DFT results

MACE-MPA-0 (machine-learned potential) predicts that TiAl (titanium aluminide) (P-6m2, #187) has a ΔE<sub>f</sub> of -0.26 eV per atom. Experimentally, TiAl (δ) has a formation enthalpy of -73.9 kJ/mol, or -0.383 eV/atom.
MACE-MPA-0 (machine-learned potential) predicts that a free-standing 2D crystal of S<sub>5</sub>Sb<sub>4</sub>Se has a ΔE<sub>f</sub> of -0.24 eV per atom.